DFT-HSE06 run on H interstitial near the amorphous Al₂O₃/amorphous SiO₂ interface, 1.5 Å into the amorphous SiO2 from interface 2, bonded to 1 O at charge +1, bonded to 1 Al at charge -1 (remark: one site in one model; a metastable level; its depth differs with its charge; this method missed its lab check; includes rebonding) finished: E − E_V of amorphous Al₂O₃ for the vertical 0 → -1 transition = 5.19 eV, relaxation energy after the vertical transition from charge 0 to -1 = 3.37 eV, mass-weighted atomic displacement on charge capture or emission, ΔQ (0/-1) = 7.9 amu^½ Å